Simulation summary

PBEsol on HSE06 geometries gives a zirconium-for-silicon substitution paired with a zirconium-for-silicon substitution (Zr_Si–Zr_Si) in alpha-quartz SiO₂ in P3₂21, trigonal (charge +1, spin 1/2, about C1 symmetry, nucleus: Zr with 4 O at 1.91 to 2.10 Å, part of the defect, 2.1 Å from the atom with the most spin) (remark: the isotropic part is numerically unsure by about 3 MHz; the isotropic part lacks core polarization) an isotropic ⁹¹Zr hyperfine coupling a of 13.0 MHz.
HSE gives Mg on Hf's site next to Y on Hf's site in monoclinic HfO2 in P21/c (charge 0, spin 1/2, about C1 symmetry, nucleus: O with 3 Hf at 2.05 to 2.14 Å, 3.28 Å from the atom with the most spin) an isotropic ¹⁷O hyperfine coupling a of -15.1 MHz, an axial ¹⁷O hyperfine coupling b (A∥ = a + 2b) of -12.6 MHz, a quadrupole coupling eQVzz/h of ¹⁷O of 0.78 MHz, a field-gradient asymmetry η of 0.84, a net spin on the atom (in its Voronoi cell) of 0.072 electrons and a net s spin on the atom (in its PAW sphere) of 0.002 electrons.